DFT results

[r2SCAN] carbon solute at the Σ3[1-10](112) symmetrical tilt grain boundary in body-centered cubic molybdenum, optimal segregation site, A = 0.73 nm² per solute atom: minimum C-Mo distance from the solute = 2.04 Å, Bader charge of solute C = -1.56 e, V_Voronoi of the C solute = 9.3 Å3
[r2SCAN] C at the coincidence interface of Mo(110) with TiN(001), most stable site, one solute atom per 0.84 nm², matched at 12:10 surface cells, rotated by 26.2°, TiN strained by -1.9% and -4.1% (remark: an idealized interface, with no sites tried inside the TiN): minimum C-Mo distance from the solute = 2.09 Å, minimum C-Ti distance from the solute = 2.19 Å, Bader charge of solute C = -1.59 e, V_Voronoi of the C solute = 10.6 Å3